Computed values

We ran PBEsol on a neutral vacant Mg site (14-fold site) in Mg-Zr-Pd compound Mg$_{3}$ZrPd$_{4}$ (P4/mmm) (vs. pure elements, 32 atoms/cell) and found that its formation energy is 2.28 eV. When a neutral vacant Ir site (next to 12 Ir) in Ru-Ir compound RuIr$_{7}$ (Fm$\bar{3}$m) (Ir-rich limit, 32-atom supercell) is calculated with r²SCAN, the formation energy is 1.79 eV. We ran r²SCAN on a neutral Sb vacancy in Ti2TaSb (P42/mmc) (32-atom cell, from the pure elements) and found that its formation energy is 4.89 eV. When a neutral Sn-on-In antisite in nickel indium tin selenide Ni$_{3}$InSnSe$_{2}$ (R$\bar{3}$m) (vs. pure elements, 28 atoms/cell) is calculated with GAM, the formation energy is 0.09 eV. When a neutral vacant Si site (site 2 of 6) in Si$_{6}$CGe$_{5}$ (Pm) (vs. pure elements, 24 atoms/cell) is calculated with MACE-MPA-0 (machine-learned potential), the formation energy is 1.82 eV. When a neutral Zr-on-Ni antisite in zirconium nickel germanide ZrNiGe$_{2}$ (P4/nmm) (vs. pure elements, 32 atoms/cell) is calculated with LDA (remark: doubtful: it includes the strain energy of another functional's geometry), the formation energy is 0.51 eV. When a neutral vacant P site in Ta$_{2}$BP (P6$_{3}$/mmc) (vs. pure elements, 32 atoms/cell) is calculated with PBEsol, the formation energy is 3.80 eV. We ran r²SCAN on a neutral Pt self-interstitial in Pt$_{3}$Sn$_{2}$S$_{3}$Se$_{7}$ (P3m1) (vs. pure elements, 45 atoms/cell) (remark: doubtful: it includes the strain energy of another functional's geometry) and found that its formation energy is 1.14 eV. We ran PET-MAD-S 1.6 (machine-learned potential) on a neutral Ga-on-vanadium antisite (site 1 of 4) in vanadium gallium carbide V$_{8}$GaC$_{4}$ (P$\bar{1}$) (vs. pure elements, 26 atoms/cell) and found that its formation energy is 2.39 eV. When a neutral vacant Si site (next to 2 Ge and 2 Si) in Si$_{3}$Ge$_{2}$Sn (I$\bar{4}$m2) (vs. pure elements, 30 atoms/cell) is calculated with LDA (remark: doubtful: a label or description may not fit the structure that was computed), the formation energy is 1.12 eV. When neutral C at an interstitial site in Ba-Fe-Al compound BaFeAl$_{3}$ (Pm$\bar{3}$m) (vs. pure elements, 35 atoms/cell) is calculated with r²SCAN, the formation energy is 1.36 eV. We ran PET-OMat-S (machine-learned potential) on a neutral P-on-Ga antisite in Al$_{3}$GaPAs$_{3}$ (Pmm2) (vs. pure elements, 32 atoms/cell) and found that its formation energy is 2.36 eV.